formula  case  theory  remark  ¹⁷O quadrupole coupling constant (C_Q) [MHz]
amorphous InGaZnO4 (cooled at 3 K/ps)  O atom (bonded to 1 In and 3 Zn at 2.03 to 2.33 Å), defect-free, quenched sample 5  r²SCAN with semicore states  such values missed their lab check; a learned potential made the glass  -2.26